DFT results

Calculations on aqueous-phase [Ba(C6H5O7)(H2O)5]− (distorted dodecahedral, singlet, ligand bound by 1 alcohol OH and 2 carboxyl O, protonated at coordinated alcohol O; ligand, in any protonation state: citrate) with ωB97M-V/SMD//B3LYP-D4 with no outer waters yield an IAO-derived charge on the barium atom of 1.82 e, an intrinsic atomic orbital charge on the citrate ligand of -2.81 e, a mean net charge per inner-sphere water molecule in the intrinsic atomic orbital basis of 0.00 e and a maximum hydrogen IAO charge of 0.423 e.
Calculations on aqueous [Ba(HPO4)(H2O)8] (capped square antiprismatic, singlet, ligand bound by 1 phosphoryl O, protonated at phosphoryl O; ligand, in any protonation state: phosphate) with ωB97M-V/SMD//B3LYP-D4 with no outer waters yield an IAO-derived charge on the barium atom of 1.82 e, a net charge on the HPO4 ligand from IAO population analysis of -1.68 e, a mean net charge per inner-sphere water molecule in the intrinsic atomic orbital basis of -0.02 e and a maximum hydrogen IAO charge of 0.423 e.
With ωB97M-V/SMD//B3LYP-D4 with no outer waters, we obtain for aqueous [Ba(C6H4O2)(H2O)8] (distorted bicapped square antiprismatic, singlet, ligand bound by 2 phenolic O; ligand, in any protonation state: catecholate) an IAO-derived charge on the barium atom of 1.83 e, an intrinsic atomic orbital charge on the catecholate ligand of -1.55 e, a mean net charge per inner-sphere water molecule in the intrinsic atomic orbital basis of -0.04 e and a maximum hydrogen IAO charge of 0.422 e.